* Zn2La2O5 (Pnma), antisite lanthanum on the zinc sublattice, 4c (0.04, 0.25, 0.95): HSE06 hybrid DFT (+1/0) defect level above the top of the valence band 3.00 eV, (+1/0) defect level below the bottom of the conduction band 0.39 eV
* La2MgPtO6 (P21/c), La vacancy: r²SCAN with HSE06 band edges (remark: further charges may be stable) emission FWHM at 300 K for electron capture in charge state -2 0.57 eV
* SnRh2 (Pnma), neutral tin vacancy, Sn-rich: r2SCAN meta-GGA defect formation energy without geometry optimisation 3.83 eV
* Ag2Ga2Te3S (C2), (11-1) surface, ending in AgTe over Ga, from the bulk band edges: HSE06 hybrid DFT ionization potential 5.62 eV
* Cu2Cd0.667Mg0.333SiSe4 (Pmn21), random alloy: HSE06 hybrid DFT computed E_g^SOC 1.71 eV, computed band gap bowing parameter 0.08 eV
* SiSeS (P2_1/c), substitutional fluorine impurity at the sulfur site, in the growth limit that most favours this defect: r²SCAN+rVV10 with HSE06 band edges formation energy at the VBM for charge state +1 0.16 eV, formation energy at the VBM for charge state 0 1.70 eV, formation energy at the VBM for charge state -1 3.87 eV
* Sr2MgGe2O7 (P-421m), (101) surface, ending in O (out of GeO) over Sr, O, O, Ge (out of GeO) and O: r2SCAN meta-GGA Δz of surface O (positive away from the slab center) 0.00 Å
* Bi12SiO20 (bismuth silicon oxide) (I23), (310) face, terminated by Bi (out of Bi2O3), with half a plane of O, 3 O, half a plane of O, O, BiO3 (out of Bi2O3) and Bi2O beneath, from the bulk band edges: HSE06 hybrid DFT ionization potential 5.75 eV
* AsSe2 (C2), substitutional chlorine impurity at the selenium site, Wyckoff 4c, x = 0.17, y = 0.79, z = 0.85, in the chemical potential limit that most favors the defect: r²SCAN+rVV10 with HSE06 band edges defect formation energy with E_F halfway between the VBM and CBM 0.95 eV
* (100)-oriented B2 RhY surface (Pm-3m), Rh-terminated, with Y beneath: r2SCAN meta-GGA workfunction 4.07 eV
* quadruple perovskite Ru4Cu3LaO12, neutral lanthanum vacancy, La-rich: r2SCAN meta-GGA defect formation energy without geometry optimisation 8.76 eV, ΔM_net 3 Bohr magnetons
* MoCu2Se4 (P-42m), substitutional tantalum impurity at the molybdenum site: r²SCAN+rVV10 with HSE06 band edges (0/-1) defect level above the top of the valence band 0.13 eV, (0/-1) defect level below the bottom of the conduction band 1.22 eV